crystal	symmetry	system	functional	quadrupolar coupling constant CQ for nitrogen-14 [MHz]	spin density integrated over the atom's Voronoi cell [electrons]
wurtzite GaN	P63mc	Fe on Ga's site next to a vacancy of N, charge 0, spin 2, about Cs symmetry, nucleus: N with 3 Ga at 1.92 to 1.95 Å and 1 Fe at 1.99 Å, 1.99 Å from the atom with the most spin	r2SCAN on HSE06 geometries	-0.84	0.116
beta-Si3N4	-	Ge_Si–V_N pair, charge 0, spin 1/2, on the N site with 3 Si at a mean 1.73 Å, about Cs symmetry, nucleus: N with 3 Si at 1.71 to 1.72 Å, 4.69 Å from the atom with the most spin	r2SCAN on HSE06 geometries	-1.99	0.084